## amorphous Si-Ge-Se-Te (27 at.% Ge, 26 at.% Se and 5 at.% Te, balance Si)
r²SCAN+rVV10 results
remark: a learned potential made the glass
dens.: 3.935 g cm⁻³
Young's modulus (Y): 58.1 GPa
mean coordination number: 3.39
mean bond distance: 2.404 Å
formation energy: -0.0107 eV per atom

## amorphous aluminum boron zirconium oxide (B/(Al+B+Zr) = 0.25, Zr/(Al+B+Zr) = 0.05)
r²SCAN with HSE06's shift results
remark: a learned potential made the glass
calculated Tauc gap energy E_T: 5.65 eV
real part of the refractive index at 633 nm: 1.680

## amorphous Al60Hf40 oxynitride with 23% N
r²SCAN with HSE06's shift results
remark: a learned potential made the glass
calculated Tauc gap energy E_T: 4.42 eV
real part of the refractive index at 633 nm: 1.995

## amorphous aluminum silicon hafnium oxide (Al₀.₈₃Si₀.₀₉Hf₀.₀₈O₁.₅₈₅)
r²SCAN with HSE06's shift results
remark: a learned potential made the glass
calculated Tauc gap energy E_T: 6.07 eV
real part of the refractive index at 633 nm: 1.703

## amorphous zinc gallium silicon oxide (Ga/(Zn+Ga+Si) = 0.31, Si/(Zn+Ga+Si) = 0.05)
r²SCAN with HSE06's shift results
remark: a learned potential made the glass
real part of the refractive index at 633 nm: 1.925

## amorphous Te-As (48 at.% As, balance Te)
r²SCAN+rVV10 results
remark: a learned potential made the glass
dens.: 5.341 g cm⁻³
Young's modulus (Y): 20.1 GPa
mean coordination number: 2.54
mean bond distance: 2.633 Å
formation energy: 0.120 eV per atom

## amorphous zirconium strontium lanthanum oxide (Sr/(Zr+Sr+La) = 0.21, La/(Zr+Sr+La) = 0.15)
r²SCAN with HSE06's shift results
remark: a learned potential made the glass
calculated Tauc gap energy E_T: 5.24 eV
real part of the refractive index at 633 nm: 2.051

## amorphous hafnium zirconium aluminum silicon oxide (Zr/(Hf+Zr+Al+Si) = 0.31, Al/(Hf+Zr+Al+Si) = 0.14, Si/(Hf+Zr+Al+Si) = 0.12)
r²SCAN results
remark: a learned potential made the glass
static dielectric constant: 16.6